Simulation summary

* the reaction MoOF4* → MoF4* + O* on Mo(110) precovered with 3.6 C2H5 per nm², 1.12 nm² cell: RPBE//rev-vdW-DF2 energy of the transition state relative to the gas-phase reactant -1.28 eV, energy of the transition state less that on the clean surface, both relative to the gas 0.63 eV
* the reaction IrCp(CO)2* → Ir(cyclo[CCHCHCHCH])(CO)2* + H* on Ir(111) precovered with 1.2 (Cp) per nm², 1.61 nm² cell: r²SCAN+rVV10//rev-vdW-DF2 (remark: the same calculation in rev-vdW-DF2 missed its lab check on clean surfaces' barriers) energy of the transition state relative to the gas-phase reactant -3.17 eV, energy of the transition state less that on the clean surface, both relative to the gas 0.29 eV
* the reaction chd* → cyclo[CH2CHCHCHCHCH]* + H* on Ru(0001) precovered with 1.3 cod per nm², 1.59 nm² cell, chd: 1,3-cyclohexadiene, cod: 1,5-cyclooctadiene: rev-vdW-DF2 (remark: this method missed its lab check on clean surfaces' barriers; any barrier to entering the layer is left out; the top lies below the separated reactants or products) energy of the transition state relative to the gas-phase reactant -2.05 eV
* decomposition of adsorbed Rh(acac)3 to adsorbed Rh(acac)2 and adsorbed acetylacetonate on the rhodium (211) surface precovered with 11.2 boron atoms per square nanometer, 1.78 nm² cell, acac: acetylacetonate: rev-vdW-DF2 (remark: this method missed its lab check on clean surfaces' barriers; DFT didn't follow the whole path) energy of the transition state relative to the gas-phase reactant -1.31 eV